DFT results

compound & space group & system & theory & surface energy [J/m²] & observed \\
\hline
InI & Cmcm, no. 63 & (010) surface, t$_{film}$ = 12.4 Å & PBEsol & 0.1 & - \\
PdPt2Ni & Pmmm & (110) surface, 4.5 Å film & PBE & 1.5 & - \\
ZnTe & F-43m & (110) surface, 15.3 Å film & PBE & 0.3 & surface energy = 0.56 J/m² ((110) face, fracture energy, fracture experiments) \\
ordered GaP$_{0.5}$As$_{0.5}$ & C2/m, no. 12 & (001) surface, t$_{film}$ = 13.6 Å & PET-OMat-S (machine-learned potential) & 0.9 & - \\